Computed values

## V_O with added H near the a-Al$_2$O$_3$/a-InGa$_3$Zn$_2$O$_8$ interface, 2.0 Å into the a-Al$_2$O$_3$ from interface 1
HSE results
remark: one site in one model; includes a wider rearrangement of the stack; an unsure charge correction; a lower structure may be missing; the passivant doesn't stay bonded at the defect; binding against interstitial H probably comes from the glass's unlike sites, not an attraction; not checked against measurements
binding energy (positive if bound) relative to interstitial H 4.1 Å into the amorphous Al2O3 (Fermi level at mid-gap of amorphous InGa3Zn2O8): 1.12 eV